DFT results

(110) RuNiSi<sub>2</sub> surface (space group P4/mmm), film thickness 4.1 Å by DFT (r2SCAN) (remark: doubtful: it includes the strain energy of another functional's geometry) -> surface energy 1.2 J/m²
(010) In<sub>3</sub>P<sub>2</sub>As surface (space group Imm2), film thickness 18.9 Å by DFT (LDA) (remark: doubtful: it includes the strain energy of another functional's geometry) -> surface energy 0.8 J/m²